silver phosphate (space group R3c)
functional: r²SCAN shifted to the HSE06 gap
refractive index extrapolated to infinite wavelength: 1.97
ion-clamped dielectric constant: 3.89
index of refraction at 589 nm: 2.04
birefringence in the long-wavelength limit: 0.005
birefringence Δn at 589 nm: 0.007
direct absorption onset at α = 1 μm⁻¹: 2.58 eV
measured: Ag3PO4 (cubic H2_1, P-43n): refractive index = 1.975 (at 589 nm)

Sc<sub>4</sub>SeS<sub>3</sub> (space group Cmmm)
functional: DFT-r2SCAN
plasma energy ħω_p: 3.97 eV
Fermi-surface rms average of v<sub>F</sub>: 4.88 ×10⁵ m/s
ρ<sub>0</sub> × λ: 16.3 ×10⁻¹⁶ Ω m²
ω<sub>p</sub>,min: 3.29 eV
maximum plasma energy ħω_p: 4.67 eV
resistivity scaling figure of merit ρλ for the best axis: 12.6 ×10⁻¹⁶ Ω m²

CsTaSiS5 (space group P-1)
functional: r²SCAN+SOC
valence-band spin splitting: 0.00 meV
valence-band spin-splitting coefficient α: 0.00 eV Å
conduction-band spin splitting Δ<sub>c</sub>: 0.00 meV
conduction-band spin-splitting constant α: 0.00 eV Å

La<sub>2</sub>MoN<sub>4</sub> (space group P2<sub>1</sub>/c)
functional: DFT-r2SCAN
average QTAIM atomic volume of La: 19.4 Å³
average QTAIM atomic volume of Mo: 11.5 Å³
average QTAIM atomic volume of N: 15.6 Å³

Rh<sub>5</sub>Zn<sub>4</sub>In (space group P4/mmm)
functional: DFT-r2SCAN
remark: metallic, and in good metals electrons carry most of the heat
Pugh's ratio B/G: 2.27
longitudinal acoustic velocity: 5.34 km s⁻¹
transverse sound velocity: 2.81 km s⁻¹
mean sound velocity v<sub>m</sub>: 3.14 km s⁻¹
Debye temperature: 389 K
κ<sub>L</sub>,min: 1.1 W m⁻¹ K⁻¹

YRh<sub>2</sub>Pt<sub>3</sub> (space group Cmmm)
functional: DFT-r2SCAN
remark: metallic, and in good metals electrons carry most of the heat
Pugh's ratio B/G: 2.36
longitudinal acoustic velocity: 4.79 km s⁻¹
transverse sound velocity: 2.49 km s⁻¹
mean sound velocity v<sub>m</sub>: 2.79 km s⁻¹
Debye temperature: 320 K
κ<sub>L</sub>,min: 0.81 W m⁻¹ K⁻¹

YCoB5O10 (space group P21/c)
functional: r²SCAN+U
elastic constant C<sub>46</sub>: -13.6 GPa

Ta<sub>3</sub>V<sub>2</sub>Ge<sub>3</sub> (space group P6<sub>3</sub>/mcm)
functional: DFT-r2SCAN
density: 11.7 g cm⁻³

La<sub>2</sub>Ag<sub>3</sub>InAl<sub>4</sub> (space group P-4m2)
functional: DFT-r2SCAN
absorption cross section per particle volume (C<sub>abs</sub>/V) for a small sphere immersed in water, 400 to 700 nm: 17 μm²/μm³
absorption cross section per particle volume (C<sub>abs</sub>/V) for a small sphere immersed in water, 700 to 1350 nm: 7.1 μm²/μm³

ZnGaPS (space group R3m)
functional: DFT-r2SCAN
Pugh's ratio B/G: 1.76
longitudinal acoustic velocity: 5.92 km s⁻¹
transverse sound velocity: 3.37 km s⁻¹
mean sound velocity v<sub>m</sub>: 3.74 km s⁻¹
Debye temperature: 411 K
κ<sub>L</sub>,min: 0.96 W m⁻¹ K⁻¹

Lu4Po3S4 (space group C2/m)
functional: r²SCAN+rVV10
V<sub>zz</sub> at the Lu nucleus: 8.03 ×10²¹ V/m²
electric field gradient asymmetry η at the lutetium nucleus: 0.61
size of the Lu NMR quadrupolar coupling C<sub>Q</sub>: 678 MHz
highest zero-field quadrupole resonance frequency of the Lu nuclei: 140 MHz

Fe<sub>3</sub>NiAs<sub>8</sub> (space group P2/m)
functional: DFT-r2SCAN
magnetic moment: 0.00 Bohr magnetons per atom